rearranged form of amorphous SiO2 with OH, then modified (added HCl: 2.8 per nm²), recoil ejection of Cl from the surface, kick along the outward normal to the Cl atom, which has no covalent bonds to the surface and lies 0.25 Å below the highest atom, 1.45 nm² cell at 0 K, one trajectory after a recoil of 1.915 eV, the departing fragment being the kicked atoms with any ligands that hung on them, less any that have broken away by r2SCAN molecular dynamics (remark: may be off, as the trajectory didn't conserve energy well; a learned potential made the glass) -> m_sph of the departing fragment at t = 16.3 fs 0.00 μ_B, m_sph of the departing fragment at t = 34.3 fs 0.00 μ_B, m_sph of the departing fragment at t = 55.3 fs 0.00 μ_B, m_sph of the departing fragment at t = 88.3 fs 0.00 μ_B, m_sph of the departing fragment at t = 119.8 fs 0.00 μ_B, m_sph of the departing fragment at t = 149.8 fs 0.00 μ_B
F-43m ZnSe containing 6.9×10²⁰ cm⁻³ of As_Se defects (3.12% of Se sites), periodic array of neutral dopants, at the undoped r2SCAN lattice, no spin-orbit coupling by DFT (r2SCAN) (remark: not checked against measurements; the mass is rough, as the band is strongly mixed) -> band velocity at E_F normalised to the undoped value after correction for band folding by the dopant array 0.97
amorphous In-Ga oxide (In:Ga = 1:1), O atom (bonded to 3 In; 2.61 Å from the defect) at an O vacancy with one H 3.7 Å away (charge -1; as H on metal; the missing O was bonded to 1 In and 2 Ga; the metals nearest to the vacant site are In at 1.5 Å, In at 2.0 Å, In at 2.4 Å, In at 3.3 Å and Ga at 3.3 Å) by LAK on r2SCAN geometries (remark: such values missed their lab check; a learned potential made the glass; it may ionize in a larger cell; metals trap two of the electrons, and in HSE06 such forms are almost never as stable as charge +1) -> ¹⁷O quadrupole coupling constant (C_Q) 4.83 MHz
Ru2Al3 (I4/mmm), Cu migration by the vacancy mechanism, on Ru's site, paired with a vacancy of Ru by PBEsol on r2SCAN geometries (remark: not checked against measurements; an upper bound; activation energies built on it missed their lab check) -> E_m in the (001) plane 3.30 eV, upper bound on the migration barrier for three-dimensional diffusion 6.26 eV, maximum saddle-point energy of the dopant-moving jumps, with the lowest dopant–vacancy pair as zero 2.27 eV
a bilayer of GaSe-type Ga2SeTe (Se-Ga-Ga-Te from the bottom) on GaSe-type Ga2SeTe (Te-Ga-Ga-Se from the bottom) in AbbA BaaB stacking, sites lettered from the bottom, anions in capitals by optB86b-vdW (remark: not checked against measurements) -> interlayer shear phonon frequency with the layers treated as rigid 12.0 1/cm, ω_LBM (rigid layers) 24.0 1/cm
Ta(CH3)3Cl2* → Ta(CH3)2Cl2* + CH3* on Si-terminated TaSi2(10-12) with 3.9 N(CH3)2 nm⁻² preadsorbed, 1.53 nm² cell by RPBE//rev-vdW-DF2 (remark: the layer rearranges into a higher form than its reference, and a lower one may exist; getting through the layer probably has a higher barrier; it binds differently on the clean surface) -> ΔΔE_TS (covered − clean, each vs. gas phase) 3.93 eV
the aqueous cleavage of the Al-P bond of AlCl2(H2O)-PH2 (a cluster model of AlP) by acid hydrolysis with H3O⁺, 3 further explicit waters, etchant at 1 mol/L, hydrolysis by r2SCAN-D4/SMD//B3LYP-D4 (remark: this method missed its lab check; the metal has fewer neighbors than in many solids, so may react far more easily than its film; the metal may hold too few waters; ωB97M-V's barriers on metals are below measured ones) -> free energy of activation ΔG_act (25 °C, max. rise from reactants or any prior minimum) 24.5 kJ mol⁻¹, common logarithm of the transition-state theory (TST) rate per bond per second in 1 molar etchant at 25 °C 8.5
wurtzite GaN (P63mc), Cd on Ga's site next to Fe on Ga's site, charge -1, spin 5/2, about Cs symmetry, nucleus: Fe with 4 N at 1.90 to 1.99 Å, part of the defect and with the most spin by PBEsol on HSE06 geometries -> Voronoi spin population of the atom 3.802 electrons
reaction of Si(NH2)3(OCH3) with NH3 to form Si(NH2)4 and CH3OH in the gas phase by r2SCAN-D4//ωB97X-D3(BJ) (remark: the same calculation in ωB97M-V missed its lab check on activation energies) -> activation enthalpy ΔH‡ at 298 K for the singlet pathway from isolated reactants 100.1 kJ mol⁻¹
CuAl2 (I4/mcm), vacancy-mediated migration of platinum, starting from Pt on Al's site and a vacancy of Al, whose lowest pair has Pt moved to Cu's site, rich limits set by the pure elements or spontaneous vacancies, ignoring other compounds by DFT (r2SCAN) (remark: this method missed its lab check; diffusion in real samples may be far faster) -> activation energy for diffusion including vacancy formation in the copper-rich limit 1.79 eV, activation energy for diffusion including vacancy formation in the aluminum-rich limit 2.03 eV
Li on Ti's site in amorphous Ti42Si8N50, mean over sites by RPBE on r2SCAN geometries (remark: not checked against measurements; a learned potential made the glass; some hops differ from the host atom's; only 2 sites gave a value; sites were chosen for an easy hop of the host's atom) -> impurity–vacancy binding energy with a neighboring V_Ti (positive values mean attraction) 0.11 eV, vacancy-hop activation energy relative to Ti self-diffusion (migration barrier difference minus binding energy) -0.99 eV
bare anatase TiO2(101), C atom (bonded to O and 2 C) of intact adsorbed acetone, coverage 0.86 per nm² by r2SCAN ΔSCF on r2SCAN+rVV10 geometries (remark: less sure, as electrons probably drifted into a level that the hole pulls down) -> binding energy E_b of the carbon 1s level with respect to the vacuum level of the surface without adsorbates (calibrated to one measured line) 293.83 eV
wurtzite ZnO, N_{O}–H_{i} center, net spin 1 μB at charge +3 and 0 μB at charge +2 by DFT (r2SCAN) (remark: one charge is never the lowest (negative U); the pair isn't bound at some charges; one charge would lose its carrier to a band; such energies were too low in their lab check) -> vertical emission energy for radiative electron capture at charge state +3 0.68 eV, vertical optical transition energy for hole ionization at q = +3 0.58 eV
wurtzite AlN (P6_3mc), point defect Mn_{Al}, charge -1, spin 5/2, about C3v symmetry, nucleus: N with 4 Al at 1.89 to 1.90 Å, 3.09 Å from the atom with the most spin by PBEsol on HSE06 geometries -> ¹⁴N isotropic hyperfine coupling constant 1.23 MHz, nitrogen-14 anisotropic hyperfine parameter (A∥ − a)/2 0.30 MHz, e²Qq/h (¹⁴N) -0.02 MHz, Voronoi spin population of the atom 0.019 electrons
wurtzite BeO (P63mc), Ir on Be's site by DFT (r2SCAN) (remark: this charge state isn't settled) -> nearest-neighbour Ir–O distance, charge state 0 2.03 Å, Ir displacement from the ideal lattice site, charge state 0 0.01 Å
the reaction Rh(hfac)(CO)2* → Rh(CF3C(O)CC(CF3)O)(CO)2* + H* on Rh(111) precovered with 2.5 CH3 per nm², 1.57 nm² cell, hfac: hexafluoroacetylacetonate by r2SCAN+rVV10//rev-vdW-DF2 (remark: the same calculation in rev-vdW-DF2 missed its lab check on clean surfaces' barriers; the search may have missed a lower arrangement of the layer; the slab's lower magnetic state isn't used) -> activation energy (E_a) relative to the adsorbed reactant state 1.72 eV, E_TS relative to the gas-phase reactant -2.54 eV, ΔΔE_TS (covered − clean, each vs. gas phase) 0.23 eV
hydrolytic cleavage of the Si-O linkage of Si(CH2CH2CF3)(OH)2-OSiH3 in neutral water (cluster model, low-k film or silane monolayer), 3 further explicit waters, in pure water, an alternative to the lowest path found, associative path by ωB97M-V/SMD//B3LYP-D4 (remark: this method missed its lab check) -> free energy of activation ΔG_act (25 °C, max. rise from reactants or any prior minimum) 103.9 kJ mol⁻¹
low-density amorphous InGaZnO4 (mass density 5.24 g/cm³) containing an H_i defect, 168-atom sample no. 2 by HSE06 + transition-state theory with r2SCAN prefactors (remark: a learned potential made the glass; the activation energy is too high, to judge by measurements) -> lg(D / cm² s⁻¹) at 100 °C for q = +1 -14.7, lg(D / cm² s⁻¹) at 200 °C for q = +1 -12.1, lg(D / cm² s⁻¹) at 300 °C for q = +1 -10.5, lg(D / cm² s⁻¹) at 400 °C for q = +1 -9.3
Al0.75Sc0.25N (wurtzite), Ca content 4.17% and Si content 4.17% of cation sites, stress-free, one quasi-random Al32Sc12Si2Ca2N48 cell, lowest unconstrained path found for polarization reversal in 48 formula units by DFT (LDA) (remark: not checked against measurements) -> switching barrier E_b 74.1 meV per formula unit
AsH3 adsorbed on hydroxylated β-Ga2O3(010) with 5.8 terminal OH and 5.8 bridging OH per nm², coverage 0.73 per nm², intact by r2SCAN+rVV10 (remark: not checked against measurements) -> E_ad (negative values indicate attraction to the surface) -0.42 eV
Si-O bond scission of the OSG cluster model Si(CH3)2(OH)-OSi(OH)3 by aqueous HO2⁻ (the HO2⁻ O-O bond preserved), 3 further explicit waters, etchant at 1 mol/L, associative path by PBE0-D3(BJ)/SMD//B3LYP-D4 (remark: this method missed its lab check) -> Gibbs energy change ΔG for forming the prereaction complex from the separated reactants at 25 °C -23.8 kJ mol⁻¹, ΔG at 25 °C from the separated reactants to the first transition state (Si–O bond formation with hydrogen transfer) 43.1 kJ mol⁻¹, relative Gibbs energy of the intermediate adduct (25 °C, separated reactants taken as zero) 30.1 kJ mol⁻¹, free energy of the second transition state (Si–O bond breaking) relative to the isolated reactants at 25 °C 49.5 kJ mol⁻¹, G_rel of the product complex (25 °C, reference: infinitely separated reactants) -4.2 kJ mol⁻¹
GaAs (F-43m), Ti_Ga substitutional defect in the Ga core of a pure-edge Lomer dislocation, Burgers vector 1/2⟨110⟩, line along ⟨110⟩, glide plane (001), core structure: 5/7 ring, one defect per 16.0 Å of line by HSE06 on r2SCAN geometries (remark: not checked against measurements; the crystal between the cell's cores is strongly sheared) -> most stable charge state at the dislocation core with the Fermi level 47% of the way up the gap 0.00 e, most stable charge state in the bulk with the Fermi level 47% of the way up the gap 0.00 e, core-site defect level (+1/0) above bulk E_v 0.48 eV, (+1/0) transition level above the bulk valence band maximum for the defect in bulk material 0.29 eV, (0/-1) transition level above the bulk valence band maximum for the defect in bulk material 1.17 eV
Ti5Si3 (P63/mcm), Cd migration by the vacancy mechanism, on Ti's site, paired with a vacancy of Ti by optB86b-vdW on r2SCAN geometries (remark: not checked against measurements) -> solute–vacancy binding energy (positive = attractive) 0.25 eV
Si dangling bond with N_3 back-bonding and an added S, near the SiO2-on-Si3N4 interface, 6.8 Å into the amorphous Si3N4 from interface 1 by HISS (remark: one site in one model; a lower structure may be missing; the passivant also bonds to other atoms; the same calculation in HSE06 missed its lab check) -> E(+1/-1) − E_V, with E_V of amorphous Si3N4 2.84 eV, E(-1/-3) − E_V, with E_V of amorphous Si3N4 3.64 eV